Computed values

2H-WS<sub>2</sub>, 2D form, number of layers: 3 by r2SCAN+rVV10 → average electron effective mass 0.58 m₀
PdP<sub>2</sub>S<sub>6</sub> (space group No. 5) by r2SCAN+D3(BJ) → average electron effective mass 0.62 m₀
SrLaAgSTe<sub>2</sub> (space group No. 63) by PBEsol+D3 → average electron effective mass 0.64 m₀
In<sub>2</sub>Te<sub>5</sub> (space group No. 12) by mTASK → average electron effective mass 0.38 m₀
Cs<sub>6</sub>TeSO<sub>8</sub>F<sub>2</sub> (space group No. 216) by GGA-PBEsol → average electron effective mass 0.96 m₀
W<sub>3</sub>Mo<sub>2</sub>S<sub>10</sub> (space group No. 8) by r2SCAN+D3(BJ) (remark: doubtful) → average electron effective mass 0.68 m₀
Cd<sub>2</sub>Ge<sub>2</sub>AsP<sub>3</sub> (space group No. 5) by GGA-PBEsol → average electron effective mass 0.05 m₀
CsRb<sub>2</sub>LaF<sub>6</sub> (space group No. 12) by vdW-DF3-opt1 → average electron effective mass 0.54 m₀
ScSCl (space group No. 59), 2D form, number of layers: 2 by rev-vdW-DF2 (remark: doubtful) → average electron effective mass 0.81 m₀
Mg3Cd3SSe5 (space group Cm) by r²SCAN → average electron effective mass 0.19 m₀
Na<sub>2</sub>Sb<sub>2</sub>SeS<sub>3</sub> (space group No. 6) by PBEsol+D3 → average electron effective mass 0.25 m₀
In2GaB7N10 (space group P1) by MS0 (remark: doubtful) → average electron effective mass 0.82 m₀